At the B3LYP-D4/C-PCM level, the transition state in the aqueous oxidation of the Ge-Ge bond of GeH2(GeH3)-GeH3 (a cluster model of germanium) by H2O2 (1 further explicit water, etchant at 1 mol/L, one-step oxidation; at this point: 2 Ge-O bonds form, Ge-Ge breaks and O-O breaks) shows a germanium–germanium separation along the bond to the leaving group of 2.525 Å, an imaginary frequency magnitude of 449 1/cm, a forming Ge–O bond distance of 2.335 Å and an attack angle relative to the bond to the leaving group of 60 °.
According to B3LYP-D4/C-PCM, the second intermediate in the aqueous oxidation of the Ge-Ge bond of GeH(OH)2-GeH3 (a cluster model of germanium) by H2O2 with HF (3 further explicit waters, etchant at 1 mol/L, its parts already together, multistep oxidation; at this point: adduct) has a germanium–germanium separation along the bond to the leaving group of 2.481 Å, a new Ge–F bond length of 1.933 Å and an angle between the newly bound group and the leaving group at the reaction center of 167 °.